First-principles data

With r2SCAN, we obtain for Mg substituting for Hf in Hf2Ge (I4/mcm) (1 in 16) a DOS near E<sub>F</sub> (about ±0.4 eV) of 0.499 states/eV per atom.

Calculations on a neutral Pt-on-Ni antisite in Y3Pt2Ni (P21/m) (24-atom cell) with PBEsol yield a DOS near E<sub>F</sub> (about ±0.4 eV) of 0.625 states/eV per atom.

Calculations on Pb on the As site (PbAs) in Cu<sub>3</sub>AsTe<sub>4</sub> (Pmn2<sub>1</sub>) (1 in 4) with r2SCAN yield a DOS near E<sub>F</sub> (about ±0.4 eV) of 0.417 states/eV per atom.

With PBEsol, we obtain for neutral interstitial N (N<sub>i</sub>) in ScHf<sub>5</sub>N<sub>5</sub> (P-1) (33-atom cell) a DOS near E<sub>F</sub> (about ±0.4 eV) of 0.295 states/eV per atom.

Calculations on a neutral O interstitial (O<sub>i</sub>) in La<sub>12</sub>InSn<sub>3</sub> (P4/mmm) (32-atom cell) with PBEsol yield a DOS near E<sub>F</sub> (about ±0.4 eV) of 1.141 states/eV per atom.

With PBEsol, we obtain for a neutral Hf vacancy (next to 3 Ge and 10 Hf) in Hf3Ge (P1) (32-atom cell) a DOS near E<sub>F</sub> (about ±0.4 eV) of 0.900 states/eV per atom.

Calculations on a neutral N interstitial in Zr5TiN6 (P-3m1) (36-atom cell) with r2SCAN yield a DOS near E<sub>F</sub> (about ±0.4 eV) of 0.312 states/eV per atom.

With revTPSS, we obtain for MgCu<sub>5</sub> (F-43m) a DOS near E<sub>F</sub> (about ±0.4 eV) of 0.334 states/eV per atom.

Calculations on I on the Te site (ITe) (site 1 of 2) in Y<sub>6</sub>ZnTe<sub>3</sub>S<sub>2</sub> (C2/m) (1 in 9) with PBEsol yield a DOS near E<sub>F</sub> (about ±0.4 eV) of 0.460 states/eV per atom.

Calculations on TaRu2 (I41/amd) with HSE06 yield a DOS near E<sub>F</sub> (about ±0.4 eV) of 0.716 states/eV per atom.

With HSE06, we obtain for a neutral Ru-on-Al antisite (next to 5 Al, 5 Cu and 1 Ru) in RuCu4Al5 (Cm) (30-atom cell) a DOS near E<sub>F</sub> (about ±0.4 eV) of 0.301 states/eV per atom.

Calculations on V<sub>6</sub>CrOs<sub>3</sub>Ru<sub>2</sub> (Immm) with r2SCAN yield a DOS near E<sub>F</sub> (about ±0.4 eV) of 1.056 states/eV per atom, a Hill-averaged shear modulus G<sub>H</sub> of 127.8 GPa, a VRH-averaged elastic modulus E of 333.9 GPa, a ΔH<sub>mix</sub> relative to V<sub>6</sub>CrRu<sub>5</sub> (Immm) and V<sub>6</sub>CrOs<sub>5</sub> (Immm) of -12.44 meV/atom, a ν<sub>H</sub> of 0.307 and an aggregate compressional wave velocity V<sub>P</sub> of 6.226 km s⁻¹.